RuO₄/RuAl(110) adsorption system with a bare substrate, coverage 1.00 per nm², intact by vdW-DF2 (remark: partly dissociated, with a bond stretched by over 18%; at best metastable, as a reacted form is lower in r2SCAN+rVV10) => d_min(Ru_ads-Al_surf) 2.41 angstrom